| formula | symmetry | system | theory | result |
|---|---|---|---|---|
| Cs₂Cd₃S₄ | Ibam | - | DFT (r2SCAN) | V/N 29.9 Å³/atom |
| SmCuPb | P6₃mc | - | DFT (r2SCAN) | crystallographic density D_x 10.02 g cm⁻³; signed distance to the hull of all other phases (positive above) 26 meV/atom; DOS(E_F) 0.13 per eV per atom |
| MgTiO₂ | P6₃/mmc | - | a learned potential, on a structure that the potential relaxed and DFT didn't | mean atomic volume of the structure optimised with a machine-learned potential and not with DFT 9.26 Å³/atom; E_f (MLIP energy and geometry, not DFT-relaxed) -2.894 eV atom⁻¹; energy relative to competing phases from a machine-learning potential, on a geometry optimized with the potential but not with DFT 49 meV/atom |
| HfW2O8 | P213 | (110) surface | DFT (r2SCAN) | surface formation energy 0.71 J/m2 |
| Sc₆Ta₃C₆S₂Br | P3̄m1 | - | DFT (r2SCAN) | crystallographic density D_x 6.87 g cm⁻³; signed distance to the hull of all other phases (positive above) 17 meV/atom; DOS(E_F) 0.24 per eV per atom |
| Sr₂AlNbO₆ | Fm3̄m | interstitial cobalt atom (Coᵢ) | the study of a defect (r²SCAN, against HSE06's band edges, with one trapped carrier's self-interaction removed) | defect formation energy (DFE) with E_F at the center of the band gap, under defect-favoring growth conditions 3.37 eV; formation energy of interstitial Co at mid-gap, referenced to elemental Co 3.37 eV |
| OsRh₂Pt | I4/mmm | - | DFT (r2SCAN) | total magnetic moment per atom 0.00 Bohr magnetons per atom |
| TaW₃C₃ | Pm3̄m | - | DFT (r2SCAN) | V/N 11.6 Å³/atom |
| CuMg₁₁Ni₁₂O₂₄ | C2/m | - | r²SCAN+U | total magnetic moment per atom 0.00 Bohr magnetons per atom |
| Nd3AsTe3 | R3c | - | r²SCAN+rVV10 | modulus of rigidity (G) 33 GPa; Young's modulus (Y) 84 GPa |
| ZnSc₂Se₄ | P6₃mc | - | DFT (r2SCAN) | ΔH_f -1.63 eV atom⁻¹ |
| NiAu₂Tl₃Bi₃ | P6̄2m | - | DFT (r2SCAN) | V/N 25.2 Å³/atom |